DFT results

Ga28Al3SbO48 (space group P1); hybrid DFT (HSE06); theoretical bandgap energy 2.02 eV
AgZn2O(BO3) (space group P21/c); HSEsol; theoretical bandgap energy 2.61 eV
La3ScO6 (space group R-3); an optimally tuned hybrid with spin-orbit coupling; theoretical bandgap energy 6.28 eV
Zr2Cu2In (space group P4/mbm), no spin; DFT (r2SCAN); theoretical bandgap energy 0.00 eV
Hg4SeS3 (space group C2); hybrid DFT (HSE06); theoretical bandgap energy 2.32 eV
AgCu24Ti3Mo4Se32 (space group I-42m); DFT (r2SCAN); theoretical bandgap energy 0.00 eV
SrTeS3 (space group Pna21); HSE06 with spin-orbit coupling; theoretical bandgap energy 1.92 eV
LiNbO3-type FeScO3; hybrid DFT (HSE06); theoretical bandgap energy 4.01 eV